Simulation summary

Within transition-state theory on optB88-vdW//r2SCAN+rVV10, the reaction [C3H9OSi]* + Hf(NMe2)4 → NMe2* + [C3H9OSi]Hf(NMe2)3* (Hf(NMe2)4 = tetrakis(dimethylamido)hafnium) at a full inhibitor layer of methoxytrimethylsilane (bound by SiMe3(OMe) → SiC4H11O* + ½ H2; 2.5 per nm²) on clean Ru(0001) surface (1.57 nm² surface unit cell, gas-phase pressure of 10 Pa) (remark: not checked against measurements; from a constrained structure, not a true saddle; with estimated vibrations) is found to have a log10 of the forward rate constant from the adsorbed state (s⁻¹) at 250 °C of -3.4.
Within r2SCAN ΔSCF on r2SCAN+rVV10 geometries, a surface Ga atom (bonded to 4 O, and to N of the adsorbate; 2.0 Å below the adsorbate-free surface's top heavy atom) beside intact adsorbed Hf(NMe2)4 on bare amorphous InGaZnO4 (coverage 0.86 per nm²) (remark: its lab check passed, but had no case like this; one small patch, and a learned potential made the glass; partly dissociated, with a bond stretched by over 18%) is found to have a Ga 2p3/2 chemical shift referenced to the substrate's own Ga 2p3/2 line of 0.04 eV, a Ga 2p3/2 initial-state shift vs. the substrate line of -0.03 eV and a Ga 2p3/2 final-state shift vs. the substrate line of 0.07 eV.
Within CCSD(T)//ωB97X-D3(BJ), the gas-phase dissociative electron attachment e⁻ + Si(NCO)2 → Si(NCO)⁻ + NCO (remark: not checked against measurements) is found to have a thermochemical onset at 0 K of 3.46 eV.
an isolated pair of neutral Mg and Zn atoms (lowest electronic state found, relative to the separate atoms) was studied in scalar-relativistic CCSD(T) (remark: not checked against measurements), where its interatomic potential at 1.8 Å equals 4.308 eV, its interatomic potential at 2 Å equals 2.390 eV, its interatomic potential at 2.2 Å equals 1.306 eV, its interatomic potential at 2.4 Å equals 0.703 eV, its interatomic potential at 2.6 Å equals 0.372 eV and its interatomic potential at 2.8 Å equals 0.193 eV.